Relaxed structures from a DFT study of Mn on Al's site at the As core of the perfect 60° dislocation in AlAs (F-43m)

They can include metastable forms and reference structures, such as a clean host or a free molecule. Learned potentials proposed many of the starting structures, and made any amorphous part.

The defect in the dipole's cell (Al287As288Mn, net moment 4 μB), relaxed in r2SCAN:
576
Lattice="18.933 -19.7561 -0.9002 22.6942 19.7561 0.4501 0 0 16.0645" pbc="T T T"
As 24.823 -0.432 -0.263
As 11.149 -0.806 -0.131
As 23.026 -3.706 -0.011
Al 18.341 -2.869 -0.022
Al 25.333 -2.865 -0.009
As 20.887 -6.992 0.149
Al 23.196 -6.171 0.123
As 16.1 -3.748 0.077
As 20.649 -16.874 0.211
Al 23.021 -16.037 0.208
As 23.204 -13.568 0.23
Al 25.57 -12.776 0.242
As 25.624 -10.279 0.215
Al 20.945 -9.456 0.213
As 27.973 -6.912 0.181
Al 16.273 -6.194 0.22
Al 30.311 -5.99 0.24
As 30.357 -3.421 0.152
Al 16.133 -16.056 0.27
As 16.292 -13.601 0.328
Al 18.596 -12.751 0.264
As 18.638 -10.291 0.264
Al 27.966 -9.434 0.251
Al 14.075 -9.502 0.388
As 14.018 -7.075 0.395
Al 11.609 -3.152 0.387
Al 32.897 -2.761 0.449
As 11.784 -10.309 0.515
Al 9.451 -6.407 0.619
As 40.47 -0.438 0.613
Al 35.968 0.434 0.648
As 7.13 -7.074 0.729
As 9.411 -4.021 0.743
As 33.576 -0.363 0.709
As 36.52 2.853 0.786
Al 5.143 -2.856 0.886
Al 34.491 7.036 0.903
Al 32.188 3.945 0.953
As 32.171 6.344 1.007
As 5.687 -0.438 1.072
Al 1.209 0.449 1.056
Al 8.068 0.392 1.091
As 8.752 2.741 1.114
As 29.926 3.115 1.068
Al 29.84 10.272 1.108
As 11.332 6.067 1.234
Al 27.58 7.077 1.177
As 13.683 9.477 1.244
As 27.538 9.499 1.202
Mn 11.293 3.462 1.321
As 25.327 6.187 1.299
Al 13.64 6.955 1.303
As 20.682 9.449 1.331
Al 16.023 10.288 1.311
Al 22.987 10.29 1.3
As 23.042 12.748 1.331
As 16.092 12.774 1.313
Al 25.346 13.604 1.288
As 16.257 2.853 1.439
Al 25.46 3.742 1.36
As 18.413 6.156 1.371
Al 20.72 6.986 1.36
Al 18.45 13.573 1.352
As 18.654 16.037 1.413
As 25.519 16.058 1.37
Al 21.029 16.885 1.418
As 23.22 2.86 1.462
Al 18.562 3.689 1.461
As 14.401 -0.509 1.554
Al 16.658 0.406 1.633
As 21.362 -0.438 1.723
As 28.265 -0.365 1.731
Al 23.623 0.424 1.706
As 19.521 -3.712 2.009
As 26.621 -3.651 2.042
Al 21.801 -2.876 1.968
Al 30.253 0.92 2.006
As 24.405 -6.976 2.146
Al 19.71 -6.169 2.15
Al 14.917 -2.905 2.05
Al 28.966 -2.762 2.093
Al 19.543 -16.035 2.229
Al 22.057 -12.743 2.239
As 22.111 -10.273 2.224
Al 24.443 -9.457 2.214
As 17.428 -7.013 2.228
Al 26.731 -6.132 2.168
As 17.213 -16.905 2.267
As 19.726 -13.575 2.265
As 29.119 -10.3 2.285
Al 17.496 -9.463 2.277
As 31.483 -6.88 2.276
Al 15.195 -12.747 2.35
As 15.21 -10.309 2.383
Al 12.865 -6.276 2.413
Al 33.865 -6.134 2.416
As 12.74 -3.851 2.405
Al 10.632 -9.539 2.543
As 34.032 -3.652 2.466
Al 36.468 -2.867 2.526
As 10.603 -7.135 2.606
As 37.023 -0.442 2.646
Al 39.398 0.421 2.631
Al 6.05 -6.218 2.761
Al 8.444 -3.102 2.795
Al 32.655 0.696 2.756
Al 35.518 3.782 2.813
As 6.133 -3.782 2.865
As 33.226 3.064 2.934
As 35.594 6.208 2.892
As 9.055 -0.734 3.021
Al 31.033 7.106 3.036
As 2.286 -0.41 3.058
Al 4.662 0.447 3.099
As 5.209 2.875 3.122
Al 7.646 3.622 3.122
Al 28.777 3.906 3.104
As 30.997 9.513 3.096
As 7.794 6.12 3.153
As 28.741 6.315 3.168
Al 10.174 6.927 3.204
Al 12.508 10.341 3.232
Al 26.411 10.315 3.226
As 12.737 2.726 3.342
As 14.888 6.137 3.324
Al 24.174 7.011 3.312
As 17.196 9.452 3.325
As 24.127 9.462 3.3
Al 19.524 10.273 3.34
As 26.441 12.754 3.279
Al 21.921 13.581 3.35
As 26.61 2.907 3.37
Al 15.01 3.645 3.433
As 21.893 6.163 3.371
Al 17.212 6.972 3.366
As 19.593 12.741 3.357
As 22.126 16.04 3.417
Al 24.462 16.916 3.397
Al 13.193 0.317 3.51
As 19.774 2.863 3.492
Al 22.051 3.706 3.458
As 17.88 -0.436 3.688
Al 20.152 0.417 3.69
Al 27.047 0.495 3.694
As 24.822 -0.431 3.754
As 23.025 -3.705 4.005
Al 18.329 -2.868 3.99
Al 25.332 -2.864 4.008
Al 23.195 -6.17 4.139
As 16.084 -3.741 4.083
As 20.65 -16.874 4.232
Al 23.021 -16.037 4.23
As 23.206 -13.568 4.248
As 25.623 -10.281 4.233
Al 20.945 -9.455 4.229
As 20.886 -6.991 4.165
As 27.972 -6.91 4.201
Al 16.268 -6.186 4.232
As 30.357 -3.422 4.168
Al 16.133 -16.055 4.287
As 16.292 -13.6 4.345
Al 25.572 -12.779 4.251
Al 18.596 -12.749 4.28
As 18.638 -10.29 4.28
Al 27.963 -9.431 4.271
Al 30.31 -5.99 4.257
As 11.144 -0.628 4.336
Al 14.072 -9.492 4.401
As 14.011 -7.063 4.406
Al 11.62 -3.01 4.432
As 11.783 -10.304 4.53
Al 32.896 -2.762 4.466
Al 9.458 -6.375 4.638
As 40.474 -0.438 4.631
As 7.14 -7.061 4.747
As 33.574 -0.363 4.725
Al 35.967 0.434 4.664
As 9.447 -3.989 4.766
As 36.519 2.853 4.802
Al 5.168 -2.838 4.899
Al 34.49 7.04 4.919
Al 8.244 0.342 5.044
Al 32.188 3.946 4.969
As 32.171 6.346 5.023
As 5.781 -0.433 5.081
Al 1.216 0.446 5.074
As 8.873 2.761 5.125
As 29.926 3.116 5.084
Al 29.845 10.283 5.125
As 11.336 6.015 5.241
Al 27.582 7.082 5.193
As 27.543 9.504 5.218
Al 11.404 3.463 5.265
As 25.329 6.189 5.315
Al 13.666 6.934 5.31
As 13.674 9.459 5.258
As 20.684 9.452 5.347
Al 16.02 10.278 5.325
Al 22.99 10.293 5.316
As 16.089 12.766 5.329
As 23.048 12.751 5.347
Al 25.354 13.61 5.304
Al 25.46 3.744 5.376
As 18.416 6.159 5.386
Al 20.723 6.989 5.376
Al 18.448 13.569 5.368
As 18.654 16.034 5.429
As 25.54 16.064 5.385
Al 21.03 16.884 5.435
As 16.281 2.851 5.468
As 23.22 2.861 5.479
Al 18.579 3.693 5.486
As 14.437 -0.527 5.592
As 21.357 -0.437 5.737
As 28.265 -0.365 5.746
Al 16.676 0.404 5.664
Al 23.62 0.425 5.721
As 19.516 -3.711 6.021
Al 21.797 -2.875 5.982
Al 30.253 0.92 6.021
As 26.621 -3.65 6.059
Al 14.925 -2.916 6.084
Al 28.965 -2.763 6.109
Al 19.542 -16.034 6.245
As 22.109 -10.272 6.239
Al 24.441 -9.458 6.23
As 17.424 -7.009 6.24
As 24.404 -6.977 6.161
Al 19.706 -6.167 6.164
Al 26.73 -6.132 6.186
As 17.212 -16.905 6.283
As 19.726 -13.574 6.281
Al 22.057 -12.741 6.254
As 29.125 -10.325 6.291
Al 17.494 -9.46 6.291
As 31.482 -6.888 6.291
Al 15.194 -12.744 6.364
As 15.208 -10.306 6.394
Al 12.863 -6.269 6.429
Al 33.863 -6.138 6.431
As 12.742 -3.851 6.417
As 34.03 -3.655 6.481
Al 36.467 -2.868 6.541
Al 10.632 -9.533 6.559
As 10.602 -7.13 6.622
Al 39.396 0.421 6.645
As 37.022 -0.443 6.661
Al 6.051 -6.214 6.778
Al 8.445 -3.099 6.814
Al 32.654 0.696 6.772
Al 35.516 3.783 6.828
As 6.134 -3.78 6.885
As 33.225 3.064 6.95
As 35.593 6.21 6.907
As 9.029 -0.727 7.101
As 2.313 -0.411 7.067
Al 4.704 0.438 7.089
As 5.247 2.87 7.123
Al 7.689 3.617 7.136
Al 28.778 3.908 7.12
Al 31.033 7.108 7.052
As 30.998 9.516 7.112
As 7.794 6.113 7.168
As 28.741 6.316 7.184
Al 10.169 6.898 7.232
Al 12.509 10.331 7.248
Al 26.413 10.317 7.242
As 12.674 2.741 7.335
As 14.888 6.134 7.345
Al 24.176 7.012 7.329
As 17.194 9.449 7.341
As 24.128 9.463 7.316
As 26.442 12.755 7.296
As 26.611 2.908 7.386
Al 15.002 3.648 7.426
As 21.894 6.163 7.387
Al 17.217 6.969 7.382
Al 19.523 10.272 7.355
As 19.594 12.74 7.373
Al 21.923 13.581 7.364
As 22.134 16.04 7.431
Al 24.473 16.918 7.407
Al 13.148 0.287 7.491
As 19.781 2.862 7.514
Al 22.057 3.707 7.477
As 17.89 -0.439 7.716
Al 20.16 0.416 7.713
Al 27.047 0.495 7.709
As 24.822 -0.431 7.768
As 23.024 -3.705 8.018
Al 18.335 -2.871 8.011
Al 25.331 -2.863 8.023
As 16.094 -3.746 8.11
As 20.663 -16.874 8.239
Al 23.04 -16.039 8.231
As 25.623 -10.283 8.246
Al 20.943 -9.454 8.244
As 20.885 -6.99 8.179
As 27.973 -6.921 8.213
Al 23.194 -6.17 8.153
As 30.356 -3.426 8.183
Al 16.129 -16.055 8.3
As 23.207 -13.569 8.259
Al 25.571 -12.78 8.269
Al 18.595 -12.747 8.294
As 18.636 -10.288 8.294
Al 27.967 -9.446 8.283
Al 16.27 -6.19 8.252
Al 30.31 -5.995 8.272
As 16.291 -13.6 8.357
Al 14.073 -9.495 8.415
As 14.013 -7.067 8.418
Al 11.627 -3.019 8.444
As 11.126 -0.641 8.382
As 11.783 -10.305 8.545
Al 32.895 -2.764 8.481
As 40.478 -0.439 8.64
Al 9.459 -6.375 8.656
As 33.573 -0.365 8.74
Al 35.965 0.433 8.679
As 7.14 -7.061 8.763
As 9.449 -3.989 8.786
As 36.517 2.853 8.817
Al 5.167 -2.839 8.917
Al 34.49 7.04 8.934
Al 32.188 3.946 8.985
As 32.171 6.346 9.038
As 5.763 -0.429 9.113
Al 8.213 0.343 9.112
Al 1.221 0.447 9.075
As 29.926 3.116 9.1
Al 29.845 10.283 9.141
As 8.86 2.76 9.166
Al 27.583 7.082 9.209
As 27.544 9.504 9.234
Al 11.366 3.468 9.298
As 11.333 6.014 9.27
As 25.33 6.189 9.331
Al 13.666 6.932 9.334
As 13.673 9.456 9.276
Al 16.02 10.275 9.342
Al 22.989 10.291 9.332
As 16.088 12.764 9.344
Al 25.353 13.61 9.319
Al 25.464 3.744 9.393
As 18.413 6.155 9.403
Al 20.722 6.986 9.392
As 20.682 9.45 9.363
As 23.047 12.75 9.363
Al 18.447 13.568 9.383
As 18.654 16.033 9.443
As 25.538 16.064 9.402
Al 21.03 16.884 9.446
As 16.256 2.846 9.473
As 23.226 2.861 9.495
Al 18.565 3.689 9.495
As 14.412 -0.521 9.605
Al 16.662 0.397 9.678
Al 23.626 0.424 9.738
As 21.365 -0.439 9.755
As 28.265 -0.366 9.761
As 19.523 -3.714 10.039
Al 21.803 -2.877 10
Al 30.253 0.92 10.037
As 26.621 -3.651 10.071
Al 14.923 -2.912 10.1
Al 28.965 -2.763 10.124
Al 24.44 -9.458 10.244
As 24.404 -6.977 10.175
Al 19.71 -6.17 10.181
Al 26.73 -6.133 10.196
As 17.212 -16.905 10.293
Al 19.541 -16.035 10.25
As 19.726 -13.574 10.293
Al 22.056 -12.741 10.267
As 22.108 -10.272 10.253
As 29.124 -10.324 10.309
Al 17.496 -9.464 10.308
As 17.428 -7.014 10.258
As 31.481 -6.888 10.307
Al 15.195 -12.749 10.379
As 15.211 -10.312 10.406
Al 12.867 -6.283 10.442
Al 33.863 -6.138 10.447
As 12.748 -3.866 10.427
As 34.031 -3.655 10.496
Al 10.632 -9.539 10.574
As 10.603 -7.136 10.637
Al 36.467 -2.869 10.555
As 37.023 -0.443 10.674
Al 39.398 0.421 10.655
Al 6.05 -6.218 10.794
Al 8.445 -3.104 10.833
Al 32.655 0.695 10.788
Al 35.517 3.782 10.844
As 6.133 -3.783 10.903
As 35.593 6.208 10.922
As 33.225 3.064 10.965
As 2.288 -0.41 11.081
Al 4.663 0.45 11.099
As 5.237 2.875 11.142
Al 28.778 3.906 11.137
Al 31.033 7.105 11.068
As 30.998 9.513 11.128
As 9.029 -0.734 11.165
Al 7.678 3.63 11.172
As 7.789 6.122 11.189
As 28.741 6.314 11.2
As 12.663 2.739 11.341
Al 10.166 6.901 11.265
Al 24.175 7.011 11.344
As 24.127 9.462 11.332
Al 12.509 10.332 11.267
Al 26.412 10.316 11.258
As 26.441 12.754 11.312
As 26.612 2.907 11.403
Al 14.999 3.645 11.445
As 14.884 6.131 11.367
As 21.893 6.163 11.403
Al 17.215 6.967 11.401
As 17.192 9.447 11.359
Al 19.522 10.27 11.371
As 19.591 12.738 11.388
Al 21.92 13.58 11.379
As 22.125 16.039 11.445
Al 24.462 16.916 11.419
Al 13.164 0.296 11.533
As 19.779 2.861 11.521
Al 22.056 3.706 11.489
As 17.893 -0.442 11.723
Al 20.162 0.415 11.725
Al 27.049 0.494 11.726
As 24.825 -0.432 11.785
As 23.026 -3.707 12.036
Al 18.339 -2.873 12.026
Al 25.334 -2.866 12.039
As 16.096 -3.749 12.122
Al 23.013 -16.033 12.241
As 20.886 -6.992 12.197
As 27.971 -6.911 12.225
Al 23.196 -6.172 12.17
As 30.357 -3.422 12.199
As 20.645 -16.874 12.251
Al 16.133 -16.056 12.316
As 23.203 -13.565 12.274
Al 18.596 -12.751 12.31
Al 25.569 -12.774 12.294
As 18.638 -10.291 12.311
As 25.622 -10.278 12.261
Al 20.945 -9.456 12.261
Al 27.963 -9.432 12.296
Al 16.274 -6.194 12.266
Al 30.31 -5.99 12.288
As 16.292 -13.601 12.375
Al 14.076 -9.508 12.429
As 14.021 -7.083 12.426
As 11.148 -0.686 12.422
Al 11.636 -3.068 12.46
Al 32.897 -2.762 12.497
As 11.784 -10.31 12.56
Al 9.458 -6.393 12.672
As 40.468 -0.439 12.656
Al 35.969 0.434 12.694
As 7.137 -7.068 12.779
As 9.448 -4.006 12.801
As 33.576 -0.364 12.756
As 36.52 2.853 12.832
Al 5.147 -2.846 12.926
Al 32.188 3.944 13.001
Al 34.49 7.035 12.95
As 5.706 -0.425 13.121
Al 1.206 0.448 13.093
Al 8.117 0.374 13.108
As 29.926 3.114 13.117
As 32.171 6.344 13.055
As 8.845 2.765 13.193
Al 27.581 7.079 13.225
As 27.541 9.501 13.25
Al 29.843 10.276 13.156
Al 11.384 3.465 13.334
As 11.328 6.015 13.296
As 25.328 6.187 13.347
As 13.672 9.457 13.294
Al 22.987 10.291 13.347
Al 25.347 13.607 13.334
Al 25.461 3.742 13.408
As 18.414 6.157 13.42
Al 13.662 6.933 13.358
Al 20.721 6.987 13.408
As 20.682 9.45 13.378
Al 16.018 10.276 13.36
As 23.043 12.749 13.378
As 16.087 12.765 13.361
Al 18.446 13.568 13.4
As 25.523 16.062 13.415
As 16.272 2.849 13.483
As 23.221 2.86 13.51
Al 18.574 3.691 13.505
As 18.651 16.033 13.46
Al 21.027 16.883 13.462
As 14.437 -0.527 13.622
Al 16.684 0.402 13.688
As 21.363 -0.438 13.771
As 28.266 -0.366 13.779
Al 23.625 0.423 13.754
Al 21.803 -2.877 14.016
As 19.523 -3.714 14.056
As 26.622 -3.651 14.09
Al 14.938 -2.919 14.117
Al 28.967 -2.763 14.141
Al 30.255 0.919 14.054
As 24.405 -6.976 14.193
Al 19.711 -6.17 14.198
Al 26.732 -6.133 14.215
As 17.212 -16.905 14.313
Al 19.542 -16.036 14.273
As 19.726 -13.576 14.312
Al 22.056 -12.743 14.287
As 22.11 -10.273 14.271
As 29.119 -10.302 14.316
Al 17.496 -9.465 14.325
Al 24.442 -9.457 14.263
As 17.428 -7.014 14.275
As 31.482 -6.881 14.322
Al 15.196 -12.748 14.397
As 15.21 -10.31 14.428
As 12.771 -3.904 14.432
Al 12.878 -6.319 14.455
Al 33.864 -6.134 14.464
As 34.032 -3.652 14.513
Al 10.632 -9.549 14.59
Al 36.468 -2.867 14.573
As 10.605 -7.147 14.652
As 37.023 -0.442 14.692
Al 39.397 0.421 14.676
Al 6.04 -6.231 14.807
Al 8.41 -3.14 14.833
Al 32.656 0.695 14.804
As 6.101 -3.797 14.913
Al 35.519 3.781 14.86
As 35.594 6.208 14.94
As 33.226 3.063 14.982
As 2.272 -0.41 15.1
Al 4.638 0.456 15.123
As 5.197 2.879 15.145
Al 31.032 7.102 15.084
As 30.996 9.509 15.144
As 8.865 -0.734 15.152
Al 7.626 3.627 15.191
Al 28.777 3.905 15.153
As 7.79 6.124 15.204
As 28.74 6.312 15.216
Al 10.171 6.926 15.297
As 24.124 9.459 15.348
Al 12.507 10.341 15.284
Al 26.408 10.31 15.274
As 26.431 12.747 15.327
As 12.69 2.782 15.362
As 26.61 2.906 15.419
Al 14.999 3.655 15.447
As 14.886 6.143 15.386
As 21.892 6.161 15.419
Al 17.213 6.972 15.417
Al 24.173 7.009 15.36
As 17.196 9.452 15.375
Al 19.523 10.272 15.388
As 19.592 12.74 15.405
Al 21.92 13.58 15.396
Al 24.458 16.915 15.439
Al 13.24 0.412 15.524
As 19.775 2.862 15.539
Al 22.052 3.706 15.506
As 22.123 16.039 15.463
As 17.893 -0.438 15.743
Al 20.161 0.417 15.742
Al 27.047 0.494 15.742
